formula  space group  system  method  theoretical bandgap [eV]
Sc₂TeSe  P-6m2  +4.5% strain along [0001], no Poisson relaxation  DFT-LDA  0.00